Computed values

## orthorhombic SnAu₂GeTe₄ (space group No. 42)
hybrid DFT (HSE06) results
N(E) within ~0.2 eV of E_F: 0.052 states/eV per atom

## monoclinic Cd₂Cu₂Ba₂S₅ (space group No. 12), -2% uniaxial strain along [001]
DFT-PBEsol results
lowest zone-center optical phonon frequency (negative if imaginary): 37.34 1/cm

## orthorhombic MoGeSi (space group No. 43)
GAM results
cell volume per atom: 13.5 A^3/atom

## cubic SnCu₂ (space group No. 225)
DFT-PBEsol results
remark: without LO-TO splitting
highest-frequency Γ mode without LO–TO splitting: 198 1/cm

## trigonal Zn₅CdSe₃Te₃ (space group No. 156)
DFT-PBEsol results
lowest zone-center optical phonon frequency (negative if imaginary): 23.18 1/cm
average κ_L at room temperature: 3.873 W m⁻¹ K⁻¹
phonon thermal conductivity perpendicular to the c-axis at room temperature: 4.646 W m⁻¹ K⁻¹
mean κ_lat of the monoisotopic crystal at room temperature: 3.978 W m⁻¹ K⁻¹

## hexagonal SrHSI (space group No. 186)
hybrid DFT (HSE06) results
density: 3.336 g/cm^3
average nearest-neighbour interatomic distance: 2.238 Å
lattice constant a: 4.882 Å
c-axis length: 11.94 Å
mean I-site bond distance (CN = 6): 3.378 Å

## Rh2B3 (space group P63/mmc)
SCAN+rVV10 results
cell volume per atom: 9.6 A^3/atom

## tetragonal GaK₄I₅ (space group No. 79)
MACE-MPA-0 (machine-learned potential) results
cell volume per atom: 44.9 A^3/atom

## CsRbPdCl4 (space group Pmmm)
hybrid DFT (HSE06) results
lowest zone-center optical phonon frequency (negative if imaginary): 51.01 1/cm

## monoclinic SnAu₂Sb₂ (space group No. 12)
hybrid DFT (HSE06) results
N(E) within ~0.4 eV of E_F: 0.404 states/eV per atom

## orthorhombic ZnAs₂ (space group No. 33), on the lattice of ZnP2
r2SCAN+rVV10 results
computed band gap: 1.15 eV
measured: unstrained ZnAs2 (P21/c): band gap 0.92 eV

## tetragonal W₃Ti₂Ta (space group No. 123)
DFT-PBEsol results
formation energy per atom: 0.03 eV atom⁻¹

## orthorhombic MgIr₃ (space group No. 65)
PET-MAD-S 1.6 (machine-learned potential) results
formation energy per atom: -0.21 eV atom⁻¹

## triclinic In₂ZnS₂Se₂ (space group No. 1), at 6 GPa
DFT-PBEsol results
cell volume per atom: 22.0 A^3/atom

## tetragonal Pd₃ScMg₂ (space group No. 123), +1.5% uniaxial strain along [110]
hybrid DFT (HSE06) results
cell volume per atom: 16.8 A^3/atom

## hexagonal Rn (space group No. 194), at 3 GPa
HSE06+D3 results
lowest zone-center optical phonon frequency (negative if imaginary): 26.96 1/cm

## tetragonal Sn₄NiPd (space group No. 123), on the lattice of PdAuSn4
DFT (r2SCAN) results
basal-plane ρ_e-ph at room temperature: 18.19 μΩ cm
c-axis resistivity due to electron-phonon scattering at room temperature: 22.94 μΩ cm
electron-phonon coupling constant λ: 0.573
electron mean free path λ (300 K): 6.702 nm

## rhombohedral ordered GaSe₀.₅S₀.₅ (space group No. 160), -1% uniaxial strain along [1-100]
rVV10 results
lowest zone-center optical phonon frequency (negative if imaginary): 20.43 1/cm

## scheelite-type ScVO4 (space group I41/a), +2% biaxial strain in the (110) plane
DFT (r2SCAN) results
lowest zone-center optical phonon frequency (negative if imaginary): 167.4 1/cm
mean clamped-ion dielectric constant: 5.505
orientationally averaged refractive index in the long-wavelength limit: 2.346

## orthorhombic GaNb (space group No. 63)
DFT (r2SCAN) results
cell volume per atom: 16.5 A^3/atom

## L21 InPd₂Hf
hybrid DFT (HSE06) results
remark: without LO-TO splitting
highest-frequency Γ mode without LO–TO splitting: 152 1/cm

## tetragonal CrZrN (space group No. 129)
DFT (r2SCAN) results
formation energy per atom: -1.11 eV atom⁻¹

## cubic AuLa₂ (space group No. 225)
OFR2 results
remark: doubtful
mean Fermi velocity ⟨v_F⟩: 2.883 10⁵ m/s

## tetragonal PbZnAg₂S₄ (space group No. 121), at 3 GPa
PBEsol+D3(BJ) results
N(E) within ~0.2 eV of E_F: 0.144 states/eV per atom

## tetragonal Ga₂MgSiN₄ (space group No. 121)
DFT-PBEsol results
lowest zone-center optical phonon frequency (negative if imaginary): 205.3 1/cm
average κ_L at room temperature: 76.25 W m⁻¹ K⁻¹
phonon thermal conductivity perpendicular to the c-axis at room temperature: 78.97 W m⁻¹ K⁻¹
mean κ_lat of the monoisotopic crystal at room temperature: 81.04 W m⁻¹ K⁻¹

## SnSi3 (space group Pmmn), -1.5% biaxial strain in the (010) plane
GFN1-xTB (tight binding) results
remark: without LO-TO splitting
highest-frequency Γ mode without LO–TO splitting: 500 1/cm

## WHfS4 (space group P-6m2), on the lattice of WMoS4
DFT (r2SCAN) results
computed band gap: 0.00 eV

## Ga6AlBi7 (space group R3m)
PET-MAD-S 1.6 (machine-learned potential) results
single-crystal elastic constant C44: 20.27 GPa
Poisson's ratio (Hill): 0.268
polycrystalline P-wave velocity: 3.264 km/s
polycrystalline transverse sound velocity: 1.838 km/s
elastic-constant Debye temperature T_D: 191.5 K

## tetragonal AlGa₂NP₂ (space group No. 119), -1.5% uniaxial strain along [001]
DFT (r2SCAN) results
cell volume per atom: 16.9 A^3/atom

## tetragonal Pt₃Mg₂Ca (space group No. 123)
PET-OMat-S (machine-learned potential) results
remark: without LO-TO splitting
highest-frequency Γ mode without LO–TO splitting: 300 1/cm

## trigonal Ga₂In₂Ca (space group No. 164)
SCAN results
formation energy per atom: -0.31 eV atom⁻¹

## orthorhombic AgLaPbSeTe₂ (space group No. 63)
DFT (r2SCAN) results
computed band gap: 1.34 eV